Computed values

[r²SCAN] Sr2Au2Bi, (110) film, about 14 Å thick (on the ordered crystal's own axes), with Ca for the outermost Sr (remark: doubtful): E_vac − EF = 3.07 eV
[r²SCAN+D3(BJ)+SOC] tetragonal Au4Nb(1 1 0) [I4/m, #87], 13.5 Å slab: E_vac − EF = 5.16 eV
[r²SCAN] rhombohedral CuPt3(11-20) [R-3m, #166], 6.8 Å slab: E_vac − EF = 4.78 eV
[HSE06] tetragonal BaIn6Pt4(0 0 1) [I-42m, #121], 14.9 Å slab: E_vac − EF = 3.91 eV
[r²SCAN] trigonal HfNbTa(11-20) [P3m1, #156], 7.0 Å slab: E_vac − EF = 4.67 eV
[r²SCAN] tetragonal Ca2LaNi(1 1 0) [P4mm, #99], 7.5 Å slab: E_vac − EF = 2.88 eV
[WC] PtAg3 [I4/mmm], (100) surface, 8.1 Å film: E_vac − EF = 4.69 eV
[N12] tetragonal Mn5Nb4Ta(1 0 1) [P4/mmm, #123], 8.9 Å slab: E_vac − EF = 3.49 eV
[HSE06] monoclinic Ba3CuIn(1 1 0) [C2/m, #12], 8.4 Å slab: E_vac − EF = 2.09 eV
[r²SCAN] cubic InNb4Se4Te4(0 0 1) [F-43m, #216], 11.0 Å slab: E_vac − EF = 5.01 eV
[MS0] tetragonal B4Ir4La(0 0 1) [P4_2/n, #86], 4.0 Å slab: E_vac − EF = 4.56 eV
[r²SCAN] tetragonal FePdPt4(1 1 0) [P4/mmm, #123], 7.7 Å slab: E_vac − EF = 5.21 eV